Compound  System  Functional  Remark  Leading-edge position of the O K-edge XAS at σ_abs = 0.25 Mb [eV]  Center of mass of the O K-edge XAS spectrum between 528 and 548 eV [eV]  Location of the 1st of 2 maxima in the O K-edge absorption cross-section [eV]  Energy of the 2nd of 2 peaks in the O K-edge XANES [eV]
underdense amorphous InGaZnO4 of density 4.75 g/cm³  O atom (neighbours Ga at 1.81 Å (which has 4 O), In at 2.04 Å (4 O), Zn at 2.40 Å (5 O); 3.43 Å from the defect) at an O vacancy (charge 0; the missing O was bonded to 1 In and 2 Zn; nearest metals In at 2.0 Å, Zn at 2.2 Å, Zn at 2.6 Å, Ga at 3.1 Å and Ga at 3.3 Å), 1 eV broadening applied, energy calibrant: measured ZnO peak  r2SCAN with a full core hole  such values missed their lab check; a learned potential made the glass; includes a lasting rearrangement of the glass  530.73  538.08  532.7  535.0